Computed values

Within r2SCAN, Ti substituting for Hf adjacent to Li in an interstitial position in baddeleyite-type HfO2 (total magnetic moment 0 μB for q = +1 and 1 μB for q = 0) (remark: such values missed their lab check) is found to have a 0 K emission peak width (FWHM) for capture of a CBM electron by the +1 charge state of 0.53 eV.

Within r2SCAN+rVV10, the reaction O-SiMe2Cl* + O3 → O-SiMeCl(OOOMe)* (oxidant's insertion; following O-H* + SiMe2Cl2 → O-SiMe2Cl* + HCl; the grafted Si is bonded to one O of the surface) on α-cristobalite SiO2(101) with single silanols (one OH per surface Si) at 4.9 per nm² (surface cell area 1.63 nm²) (remark: not checked against measurements) is found to have an adsorption energy prior to reaction, negative for binding of -0.10 eV, an overall reaction energy, from the separated reactants to the product of -2.86 eV and a reaction energy at the most stable site found, from separated reactants to product of -2.92 eV.